Simulation summary

| compound | space group | case | theory | remark | on-site force constant of As (softest direction) [eV/Å²] | on-site force constant of As (intermediate direction) [eV/Å²] | on-site force constant of As (stiffest direction) [eV/Å²] |
|---|---|---|---|---|---|---|---|
| wurtzite AlN | P63mc | As on Al's site, charge -1, 1 unpaired electron | PBEsol | from a small supercell, whose images affect the defect strongly | 8.8 | 13.0 | 13.6 |